DFT results

crystal & symmetry & method & distance to the convex hull [meV per atom] & cohesive energy per atom [eV/atom] & mass per unit volume [g/cm3] \\
\hline
InHS & No. 12 & r2SCAN+rVV10 & 26 & 3.13 & 3.65 \\